Calculated properties

DFT-r2SCAN gives the PdFe3(311) surface in Fm-3m an E_vac − EF of 4.06 eV.
DFT-r2SCAN predicts that Cd3Li2Cl8 in C2/m has a cell volume per atom of 23.8 Å³/atom.
rev-vdW-DF2 gives Bi2PTe3IBr2 in P31m a calculated density of 6.09 g cm⁻³ and a formation energy ΔEcp relative to the most competing phases of 45 meV/atom.
Boltzmann equation in PET-MAD, on a structure that the potential relaxed and DFT didn't gives ordered Cd0.5Zn0.5Se in P-4m2 (temperature: 300, grain: 50) a mean LTC in 50 nm grains at 300 K from Boltzmann transport calculations using a machine-learned force field of 3.01 W/(m K).
the Boltzmann equation for a metal (r2SCAN, scaled by Ziman's formula, with PBEsol's spin-orbit correction) predicts that TaSiTe in P4/nmm (spin-orbit: if heavy) has a r2SCAN Ziman electron-phonon resistivity at 77 K, SOC-corrected where applicable of 6.42 micro-ohm cm.
the Boltzmann equation for a metal (r2SCAN, scaled by Ziman's formula, with PBEsol's spin-orbit correction) gives VTaN in P4/nmm (spin-orbit: if heavy) a r2SCAN Ziman electron-phonon resistivity at 77 K, SOC-corrected where applicable of 1.43 micro-ohm cm.
DFT-r2SCAN predicts that the Pt3CaO6(021) surface in Immm has a γ_surf of 1.11 J m-2.
r2SCAN+rVV10 predicts that Hg2SbF6 in I4/mmm has an ωp,a of 1.65 eV, a plasma frequency ωp along b of 1.65 eV, a c-axis plasma energy ħω_p of 0.48 eV and an ωp (maximum over directions) of 1.65 eV.